Compound & Symmetry & System & Method & Remark & Result \\
\hline
aqueous cleavage of the Si-O bond of Si(OH)2-O in the ring Si(OH)2O(Si(OH)2O)3 (a cluster model of SiO2) by water & - & associative pathway in pure water, 3 extra explicit H2O & r2SCAN-D4/SMD//B3LYP-D4 & this method missed its lab check & free energy of the product complex with respect to the isolated reactants at 25 °C -2.8 kJ/mol \\
AlN & - & N self-interstitial (N_i), charge +1, spin 1, about Cs symmetry, nucleus: Al with 4 N at 1.87 to 1.90 Å, 4.46 Å from the atom with the most spin, mean of 2 alike & DD-PBE0 on HSE06 geometries & - & aluminum-27 nuclear quadrupole coupling eQV_zz/h -2.79 MHz; spin density integrated over the atom's Voronoi cell 0.003 electrons \\
gas-phase reaction CuCp(NMe3) → CuCp + NMe3 & - & - & PBE0-D3(BJ) & - & initial-state Cu-N bond length for the ligand that is lost 1.961 angstrom; Wiberg-Mayer bond order to the leaving group (total) 0.32; relaxed stretching force constant of the bond being broken 147 N/m; Bader charge of the leaving ligand in the reactant 0.11 e; De to unrelaxed fragments 161 kJ/mol \\
amorphous In-Ga-Zn-O (In:Ga:Zn = 2:2:1) & - & O atom (bonded to 2 In and 1 Ga; to 3 In and 1 Ga without the defect; 2.28 Å from the defect) at interstitial H (charge -1; as a hydroxyl; nearest metals Ga at 2.4 Å, In at 2.4 Å, Zn at 2.5 Å, Zn at 2.7 Å and In at 3.1 Å) & r2SCAN & not checked against measurements; a learned potential made the glass; metals trap two of the electrons, and in HSE06 such forms are almost never as stable as charge +1; includes a lasting rearrangement of the glass; without the cell's charged background, about 0.2 eV higher per unit of positive charge; with the core hole its sign may differ & initial-state O 1s binding energy relative to the average for oxygen in the defect-free film -0.69 eV; defect-induced initial-state shift in the O 1s binding energy of the same atom -0.31 eV \\
4H-CSi & P63mc & Zr dopant on a C site (ZrC), 4H structure, zirconium relaxes away from the quasi-cubic carbon site, net charge +2, 1 × 10^20 defects/cm^3, ignoring scattering by free carriers & PBEsol (partly with r2SCAN force constants) + T-matrix and Boltzmann transport & the same calculation in r2SCAN missed its lab check on dopants that give free carriers; from a small supercell, whose images affect the defect strongly & average phonon-defect scattering rate at 2 THz due to the mass difference only 0.81 ns⁻¹; average phonon-defect scattering rate at 3 THz due to the mass difference only 5.9 ns⁻¹; average phonon-defect scattering rate at 4 THz due to the mass difference only 35 ns⁻¹; average phonon-defect scattering rate at 6 THz due to the mass difference only 310 ns⁻¹; average phonon-defect scattering rate at 8 THz due to the mass difference only 78 ns⁻¹; average phonon-defect scattering rate at 12 THz due to the mass difference only 72 ns⁻¹ \\
amorphous In2O3 & - & In atom (neighbours O at 2.04, 2.14, 2.18, 2.19 and 2.20 Å; nearest metal In at 3.23 Å; 2.89 Å from the defect) at interstitial H (charge +1; as a hydroxyl; nearest metals In at 2.5 Å, In at 2.5 Å, In at 2.7 Å, In at 2.8 Å and In at 2.9 Å) & r2SCAN & such values missed their lab check, which had only other elements; a learned potential made the glass & ¹¹⁵In quadrupolar coupling constant C_Q 285 MHz; asymmetry ηQ of the quadrupole coupling tensor 0.55 \\
elementary step AlH(CH3)2I* + ScI2* → Al(CH3)2I* + ScHI2* on Al/Sc-terminated Al3Sc(111) & - & - & harmonic transition-state theory on RPBE//rev-vdW-DF2 & the barrier may be too low, as DFT didn't follow the whole path; a lower minimum lies just before the saddle & log10 of the forward reaction rate per site in s⁻¹ at unit coverages and 200 °C 12.0; log10 of the forward reaction rate per site in s⁻¹ at unit coverages and 300 °C 12.1; log10 of the forward reaction rate per site in s⁻¹ at unit coverages and 400 °C 12.1 \\
CCHCHCHC* → CHCHC* + CHC* on Rh(211) & - & - & rev-vdW-DF2 & not checked against measurements & energy change of the surface reaction, each species adsorbed on its own -0.08 eV \\
titanium adatom on the mixed silicon–titanium termination of FeB-type TiSi(101) & - & most stable termination, unreconstructed & RPBE & the same calculation in r2SCAN missed its lab check on pure metals' adatoms; a lower path may exist; uses lower magnetic states in which it wasn't relaxed & activation energy for migration along [010] 1.20 eV; Q∥ (E_f + Em) for diffusion parallel to [010], stoichiometric crystal at 300 °C 1.81 eV; diffusion barrier Em perpendicular to [010] 3.20 eV; diffusion activation energy Q = E_f + Em across [010], stoichiometric crystal at 300 °C 3.81 eV \\
gaseous Zn(NHMe)2 & - & name: bis(methylamido)zinc & ωB97M-V//ωB97X-D3(BJ) & not checked against measurements & VIE 8.20 eV; adiabatic ionization potential 7.93 eV \\
methylated amorphous SiO2 (a model of SiOCH), with 2.8 Si-CH3 and 1.4 OH per nm² & - & dicarbonyl(cyclopentadienyl)(ethyl)ruthenium adsorbed on a full inhibitor layer of acetic acid (bound by AcOH + OH* → C2H3O2* + H2O; 0.7 per nm²), 1.45 nm² cell & r2SCAN+rVV10 & not checked against measurements; one patch of a glass that a learned potential made; the slab may have a lower form & energy change on adsorption of the intact molecule (negative if bound) -0.59 eV \\
amorphous In-Ga-Zn oxide (In:Ga:Zn = 5:1:3) & - & O atom (neighbours In at 2.05 Å (which has 5 O), In at 2.10 Å (6 O), In at 2.12 Å (6 O)), defect-free, quenched sample 3, 1 eV broadening, energy scale calibrated to ZnO's measured peak & r2SCAN with a full core hole & such values missed their lab check; a learned potential made the glass & photon energy at which the O K-edge absorption cross section first reaches 0.25 Mb 531.29 eV; O K-edge XAS intensity-weighted average energy (IWAE, 528–548 eV) 538.35 eV; O K-edge XANES peak energy (peak 1 of 3) 533.2 eV; energy of the 2nd of 3 peaks in the O K-edge XANES 536.5 eV; photon energy at the 3rd of 3 O K-edge absorption maxima 539.1 eV \\
gaseous Al(CF3)2 & - & name: bis(trifluoromethyl)aluminium & ωB97M-V//ωB97X-D3(BJ) & - & Al 3p weight in the hole orbital created by vertical ionization 38 %; Al 3s weight in the hole orbital created by vertical ionization 32 %; F 2p weight in the hole orbital created by vertical ionization 9 %; C 2p weight in the hole orbital created by vertical ionization 8 %; C 2s weight in the hole orbital created by vertical ionization 6 %; vacated-MO fraction outside the free atoms' occupied AO shells (vertical ionization) 8 % \\
bare W(110) & - & reaction [C4H3N]H* + HfCl4 → [C4H3N]HfCl3* + HCl at a full inhibitor layer of pyrrole (bound by pyrrole → C4H4N* + ½ H2; 4.7 per nm²), 1.48 nm² cell & r2SCAN+rVV10 & not checked against measurements & apparent activation energy relative to the separated reactants 0.36 eV; activation barrier relative to the adsorbed state 1.00 eV; reaction energy from the separated reactants to the separated products 0.52 eV \\
clean (110) surface of molybdenum & - & reaction Mo(NtBu)2(NMe2)2 → Mo(NtBu)(NMe2)2* + NtBu* (Mo(NtBu)2(NMe2)2 = bis(tert-butylimido)bis(dimethylamido)molybdenum) at a full inhibitor layer of butanethiol (bound by BuSH → C4H9S* + ½ H2; 5.9 per nm²), lateral cell area: 1.54 nm² & rev-vdW-DF2//r2SCAN+rVV10 & not checked against measurements; a surface atom is drawn up, over an unknown barrier; the top may be a constrained point on the way into the layer & apparent activation energy relative to the separated reactants 8.40 eV; shift of the transition-state energy by the inhibitor, inhibited less uninhibited surface, each at its best site 12.60 eV \\
an isolated pair of neutral O and Rb atoms & - & lowest electronic state found, relative to the separate atoms & scalar-relativistic CCSD(T) & not checked against measurements & interaction energy ΔE_int at 1.6 Å 0.913 eV; interaction energy ΔE_int at 1.8 Å -1.345 eV; interaction energy ΔE_int at 2 Å -2.401 eV \\
gas-phase reaction Ag(NMe2) → Ag + NMe2 & - & - & a collision-limit estimate on ωB97M(2)//PBE0-D3(BJ) & not checked against measurements & log₁₀ of the upper-bound high-pressure-limit rate coefficient in s⁻¹ at 200 °C 3.4; log₁₀ of the upper-bound high-pressure-limit rate coefficient in s⁻¹ at 300 °C 5.6; log₁₀ of the upper-bound high-pressure-limit rate coefficient in s⁻¹ at 400 °C 7.2 \\
gaseous Zr(O)H⁻ & - & singlet, anion of: hydridooxozirconium & r2SCAN-D4//ωB97X-D3(BJ) & - & singlet–triplet splitting ΔEST (triplet minus singlet, no ZPE) 0.15 eV \\
gas-phase reaction SiF3(OtBu) → SiF3 + OtBu & - & - & a collision-limit estimate on PBE0-D3(BJ) & not checked against measurements & log₁₀ of the upper-bound high-pressure-limit rate coefficient in s⁻¹ at 200 °C -36.4; log₁₀ of the upper-bound high-pressure-limit rate coefficient in s⁻¹ at 300 °C -26.7; log₁₀ of the upper-bound high-pressure-limit rate coefficient in s⁻¹ at 400 °C -19.8 \\
low-density a-InGaZnO4 (ρ = 5.53 g/cm³) & - & O atom (bonded to 1 In and 2 Ga at 1.84 to 2.15 Å), non-defective cell, melt-quench realization 6 & r2SCAN & such values missed their lab check; a learned potential made the glass & ¹⁷O C_Q 5.82 MHz; asymmetry ηQ of the quadrupole coupling tensor 0.49 \\
gas-phase reaction TaF4Cl → TaF4 + Cl & - & - & a collision-limit estimate on ωB97M(2)//PBE0-D3(BJ) & not checked against measurements & log₁₀ of the upper-bound high-pressure-limit rate coefficient in s⁻¹ at 200 °C -28.7; log₁₀ of the upper-bound high-pressure-limit rate coefficient in s⁻¹ at 300 °C -20.8; log₁₀ of the upper-bound high-pressure-limit rate coefficient in s⁻¹ at 400 °C -15.2 \\
gaseous RuI2(CO)4 & - & name: tetracarbonyldiiodoruthenium & ωB97M-V//ωB97X-D3(BJ) & not checked against measurements & VIE 8.46 eV; adiabatic IP (cation undergoes rearrangement) 8.03 eV; EA_ad (anion is a loosely bound fragment complex) 1.71 eV \\
AlCl3 adsorbate on the clean (111) surface of iridium & - & associative (non-dissociative) adsorption at 0.98 nm⁻² & r2SCAN+rVV10 & - & deformation energy of the substrate 0.16 eV; energy cost of distorting the adsorbate from its free geometry to its adsorbed geometry 1.58 eV; interaction energy between the distorted adsorbate and distorted surface -4.00 eV; nonlocal dispersion contribution to the adsorption energy -0.57 eV; change in zero-point energy upon adsorption 0.02 eV; maximum harmonic frequency of the adsorbate 540 cm⁻¹ \\
the gas-phase ion-pair formation e⁻ + TiF2(NMe2) → TiF(NMe2)⁺ + F⁻ + e⁻ & - & - & B2GP-PLYP-D3(BJ)//ωB97X-D3(BJ) & not checked against measurements & 0 K thermochemical limit for the reaction 9.69 eV \\
(0001)-oriented wurtzite Ga0.67Sc0.33N between short-circuited niobium-terminated NbN(111) electrodes & - & 8 cation layers thick, ordered alloy with minority cations in zigzag chains, rock-salt NbN strained to match the film, abrupt interfaces, single domain & r2SCAN+rVV10 & not checked against measurements; the electrode is strained by up to 6.2% & Ez in the film (+z along the out-of-plane polarization) -0.7 MV/cm \\
the gas-phase reaction Rh(MeCp)(C2H4)2 → Rh(C2H4)2 + MeCp & - & - & a collision-limit estimate on CCSD(T)//PBE0-D3(BJ) & not checked against measurements & log₁₀ of the upper-bound high-pressure-limit rate coefficient in s⁻¹ at 200 °C -19.8; log₁₀ of the upper-bound high-pressure-limit rate coefficient in s⁻¹ at 300 °C -12.8; log₁₀ of the upper-bound high-pressure-limit rate coefficient in s⁻¹ at 400 °C -7.9 \\
pristine (010) facet of Pnma NiSi (smallest lattice constant b) & - & Si atom (bonded to 3 H and Cl, and to Si of the surface) of intact adsorbed SiH3Cl, adsorption density 0.89 nm⁻² & RPBE ΔSCF on r2SCAN+rVV10 geometries & its lab check passed, but had no case like this; the thin slab distorts; the surface is metastable, as it has a lower form; partly dissociated, with a bond stretched by over 18%; at best metastable, as a reacted form is lower & Si 2p3/2 XPS peak position on a Fermi-referenced binding-energy scale calibrated with one measured line 100.16 eV; EB(Si 2p3/2) − EB(substrate Si 2p3/2) 0.48 eV \\
Co_6 on graphene & - & putative global minimum, unreacted with the surface & r2SCAN+rVV10 & this method missed its lab check; the reference is hcp Co, though this method puts fcc lower & energy per atom relative to the bulk metal 2.28 eV \\
polar orthorhombic ZrO2 whose cation sites are 6.25% Gd and 3.12% Ti, with 1.56% of the O sites vacant to compensate & - & unstressed, a single quasi-random Zr29Gd2TiO63 supercell, uniform P reversal in which polar and spacer layers trade places & PBEsol & the same calculation in r2SCAN+rVV10 missed its lab check; real films switch at far lower fields & intrinsic coercive field for forward switching, from the steepest slope of the energy path 6.5 MV/cm; ideal coercive field from the steepest point of the switching energy profile, backward 6.0 MV/cm \\
SiO adspecies on the Al termination of Al3Ta(110) & - & - & optB88-vdW//rev-vdW-DF2 & the same calculation in rev-vdW-DF2 missed its lab check on binding energies & ΔG_ads (harmonic approximation, 200 °C, 10 Pa) -0.91 eV; ΔG_ads (harmonic approximation, 300 °C, 10 Pa) -0.67 eV; ΔG_ads (harmonic approximation, 400 °C, 10 Pa) -0.42 eV \\
third transition state in the aqueous cleavage of the Hf-O bond of Hf(OH)3-OHf(OH)3 (a cluster model of HfO2) by NH2OH (by its O) & - & 3 further explicit waters, etchant at 1 mol/L, a path on which the metal first binds the new group; at this point: Hf-O breaks & B3LYP-D4/C-PCM & - & length of the Hf–O bond to the leaving group 3.275 angstrom; imaginary frequency magnitude 77 cm⁻¹ \\
OH- and NH-terminated β-Si3N4(0001) (6.0 OH/nm², 6.0 NH/nm²) & - & reaction O-H* + Hf(NO3)4 → O-Hf(NO3)3* + HNO3, supercell area 1.50 nm², p_gas = 10 Pa & transition-state theory on ωB97M-V//r2SCAN+rVV10 & r2SCAN+rVV10 missed its lab check on sticking probabilities; includes a surface proton's move; the slab has a lower form & lg(r_net / s⁻¹) per site, competing pathways excluded, T = 150 °C -2.9; lg(r_net / s⁻¹) per site, competing pathways excluded, T = 250 °C 1.1; lg(r_net / s⁻¹) per site, competing pathways excluded, T = 350 °C 2.9; lg(r_net / s⁻¹) per site, competing pathways excluded, T = 450 °C 2.4 \\